According to r²SCAN on r²SCAN+rVV10 geometries, a surface Hf atom (bonded to 6 O; 0.9 Å below the adsorbate-free surface's top heavy atom) beside reacted Cl2 (split into Cl (on Hf) and Cl (on O)) on pristine (001) facet of m-HfO2 (coverage 0.95 per nm²) (remark: the surface is metastable, as it has a lower form; other products may be lower) has a Bader charge of Hf (ground state) of 2.61 e and a Bader charge of Hf (with the core hole, counting its charge) of 2.75 e.